DFT results

We ran GGA-PBE on GaAlNSb (R3m, #160) and found that its volumetric mass density is 4.917 g/cm3, its mean nearest-neighbor separation is 2.136 Å, its a-axis lattice constant is 3.708 Å, its c is 19.78 Å and its ⟨dNN⟩ (N site, 4-fold coordination) is 2.110 Å.

When NiTa2O6 (P-1) is calculated with GGA-PBEsol, the volumetric mass density is 7.842 g/cm3, the mean nearest-neighbor separation is 1.848 Å, the a-axis lattice constant is 4.979 Å, the length of lattice vector b is 7.382 Å, the c is 9.168 Å and the Ta-site bond distance averaged over the first neighbor shell is 1.877 Å.

When SbFeO3 (R3c) is calculated with GGA-PBEsol (remark: not the ground state), the volumetric mass density is 5.982 g/cm3, the mean nearest-neighbor separation is 1.957 Å, the a-axis lattice constant is 5.571 Å, the c is 13.98 Å and the ⟨dNN⟩ (Sb site, 6-fold coordination) is 2.339 Å.

When Ca₂WReO₆ (Fm3̄m, #225) is calculated with GGA-PBEsol, the volumetric mass density is 7.491 g/cm3, the mean nearest-neighbor separation is 2.113 Å, the a-axis lattice constant is 7.853 Å and the ⟨dNN⟩ (Ca site, 12-fold coordination) is 2.777 Å.